DFT results

- monoclinic Ir3 P2 Sr1 (C2/m): DFT (r2SCAN) calculated band gap with spin-orbit coupling 0.00 eV